Simulation summary

| crystal | case | theory | remark | q_Bader(ads) [e] | ΔΦ (after minus before adsorption) [eV] | highest unscaled harmonic adsorbate frequency ω_max [cm⁻¹] |
|---|---|---|---|---|---|---|
| RuO4(ads) on O-precovered Ru(10-15) with an O areal density of 8.9 × 10^14 cm⁻² | 1.35 nm² surface supercell | rev-vdW-DF2 | the layer rearranges into a higher form than its reference, and a lower one may exist; the search may have missed a lower arrangement of the layer | -1.93 | 0.00 | 639 |